AgAuTe (C222)
functional: r2SCAN+rVV10
calculated difference between the minimum direct gap and the fundamental band gap of the freestanding monolayer: 0.00 eV
depth of the highest occupied state below the vacuum level in an isolated layer: 5.09 eV
work function difference ΔΦ between the two faces of a free-standing layer: 0.00 eV
calculated band gap increase from bulk to freestanding monolayer: 0.44 eV
areal magnetization of an isolated monolayer: 0 μB per nm²

CdI2-type GeI2
functional: r2SCAN+D4
calculated difference between the minimum direct gap and the fundamental band gap of the freestanding monolayer: 0.35 eV
depth of the highest occupied state below the vacuum level in an isolated layer: 6.05 eV
work function difference ΔΦ between the two faces of a free-standing layer: 0.00 eV
calculated band gap increase from bulk to freestanding monolayer: 0.20 eV
areal magnetization of an isolated monolayer: 0 μB per nm²

β-AgIO3, orbitals: Ag I O
functional: r2SCAN+D4
calculated difference between the minimum direct gap and the fundamental band gap of the freestanding monolayer: 0.10 eV
depth of the highest occupied state below the vacuum level in an isolated layer: 5.85 eV
work function difference ΔΦ between the two faces of a free-standing layer: 0.00 eV
calculated band gap increase from bulk to freestanding monolayer: 0.29 eV
areal magnetization of an isolated monolayer: 0 μB per nm²

LaBiOS2 (P2_1/m)
functional: rev-vdW-DF2
calculated difference between the minimum direct gap and the fundamental band gap of the freestanding monolayer: 0.00 eV
depth of the highest occupied state below the vacuum level in an isolated layer: 5.43 eV
work function difference ΔΦ between the two faces of a free-standing layer: 0.00 eV
calculated band gap increase from bulk to freestanding monolayer: 0.18 eV
areal magnetization of an isolated monolayer: 0 μB per nm²

HgPSe2S (P-1)
functional: rev-vdW-DF2
calculated difference between the minimum direct gap and the fundamental band gap of the freestanding monolayer: 0.10 eV
depth of the highest occupied state below the vacuum level in an isolated layer: 6.07 eV
work function difference ΔΦ between the two faces of a free-standing layer: 0.00 eV
calculated band gap increase from bulk to freestanding monolayer: 0.56 eV
areal magnetization of an isolated monolayer: 0 μB per nm²

TlOBr (Pmmn)
functional: r2SCAN+rVV10
calculated difference between the minimum direct gap and the fundamental band gap of the freestanding monolayer: 0.07 eV
depth of the highest occupied state below the vacuum level in an isolated layer: 7.46 eV
work function difference ΔΦ between the two faces of a free-standing layer: 0.00 eV
calculated band gap increase from bulk to freestanding monolayer: 0.44 eV
areal magnetization of an isolated monolayer: 0 μB per nm²

HgICl (Pmmn)
functional: r2SCAN+D4
calculated difference between the minimum direct gap and the fundamental band gap of the freestanding monolayer: 0.11 eV
depth of the highest occupied state below the vacuum level in an isolated layer: 6.59 eV
work function difference ΔΦ between the two faces of a free-standing layer: 0.87 eV
calculated band gap increase from bulk to freestanding monolayer: 0.64 eV
areal magnetization of an isolated monolayer: 0 μB per nm²

LaBr3(ClO2)2 (P2/m)
functional: r2SCAN+rVV10
calculated difference between the minimum direct gap and the fundamental band gap of the freestanding monolayer: 0.02 eV
depth of the highest occupied state below the vacuum level in an isolated layer: 5.76 eV
work function difference ΔΦ between the two faces of a free-standing layer: 0.00 eV
calculated band gap increase from bulk to freestanding monolayer: 0.93 eV
areal magnetization of an isolated monolayer: 0 μB per nm²

SnO (Iba2)
functional: optB86b-vdW
calculated difference between the minimum direct gap and the fundamental band gap of the freestanding monolayer: 0.19 eV
depth of the highest occupied state below the vacuum level in an isolated layer: 5.45 eV
work function difference ΔΦ between the two faces of a free-standing layer: 0.00 eV
calculated band gap increase from bulk to freestanding monolayer: 1.34 eV
areal magnetization of an isolated monolayer: 0 μB per nm²